According to r²SCAN+rVV10, rhombohedral Hf₈Na₂C₇O₂(0001) surface in #166 has an E_vac − EF of 3.8 eV.
According to r²SCAN+U, BaSnF4 in P4/nmm has a magnetic moment of 0.0 μB/atom.
According to r²SCAN+rVV10, KBeAs in P63/mmc has a calculated Eg of 1.3 eV.
At the DFT-r2SCAN level, tetragonal In₉Pt₆Li₂Cs in #129 shows a formation enthalpy of -0.5 eV/atom.
At the DFT-r2SCAN level, orthorhombic NbBiBa₂O₆(010) surface in #36 shows a surface formation energy of 0.5 J m⁻².
At the DFT-r2SCAN level, the (001) surface of CuNi2Se6 in Pbca (slab: large) shows a H adsorption energy (r2SCAN) of 0.36 eV, a r²SCAN adsorption energy of CO of -0.75 eV and a r2SCAN adsorption energy of H relative to that of CO of 1.11 eV.
At the DFT-HSE06 level, Zn15Hf16OsO48 in R3 shows a volume of 12 Å3/atom.
At the DFT-r2SCAN level, orthorhombic MoMn₃CoN₅ in #36 shows a max. atomic moment of 3.38 Bohr magnetons, a magnetic polarization J of 0.00 T, an abs(P(EF)) of 0.00 % and an E(lowest non-FM order) − E(FM) of -121 meV per magnetic atom.